Ir$_{4}$Pt (I4/m), (110) surface, d$_{slab}$ = 12.9 Å by LDA → density of states within about 0.2 eV of the Fermi level 1.143 states/eV per atom
In$_{6}$P$_{4}$SbAs (C222), neutral In vacancy (next to 4 P), periodic cell with 24 atoms by LAK → calculated widest gap near the Fermi level 0.863 eV, calculated gap between filled and empty levels 0.000 eV